DFT results

optPBE-vdW predicts that RhCu11 (C2/m) has a formation energy per atom of 0.00 eV per atom.